Simulation summary

- TlSe-type thallium indium sulfide: r2SCAN+rVV10 modulus of rigidity 16 GPa, elastic modulus (E) 43 GPa
- CuBe2GaTe4 (I-4, no. 82), temperature: 300: Boltzmann equation in r2SCAN+rVV10 directionally averaged lattice thermal conductivity κL at 300 K from the r2SCAN phonon BTE 19.03 W/(m·K), minimum principal component of κph(300 K) from the BTE at the r²SCAN level 17.86 W/(m·K), ratio of maximum to minimum directional lattice thermal conductivity at 300 K from the Boltzmann transport equation with the r2SCAN functional 1.10, mean relative phonon linewidth at 300 K (dispersion-corrected r2SCAN) 0.7 %, off-diagonal fraction κOD/κL at 300 K (BTE, r2SCAN) 0.27 %
- MgZr3(221) (Pm-3n, no. 223): r2SCAN E_surf 1.6 J/m²
- Sc3Sn7 (Cmmm): r2SCAN, for the best-conducting or the mean polarisation lowest plasmon excitation energy (polarization-averaged or polarized along the best-conducting direction) 14.16 eV
- FeCoGa (P-3m1, no. 164): r2SCAN modulus of rigidity 48 GPa, elastic modulus (E) 131 GPa
- Ca2Si5N8 (Cc, no. 9): r2SCAN static k value 11
- Ti4CN (P21/c, no. 14): r2SCAN+rVV10 density 4.77 g/cm³, energy above the convex hull of competing phases 1 meV atom⁻¹, energy of cohesion 6.50 eV per atom, Fermi-level density of states 0.52 per eV per atom
- LaRh3P(112) (I4mm, no. 107): r2SCAN E_surf 1.4 J/m²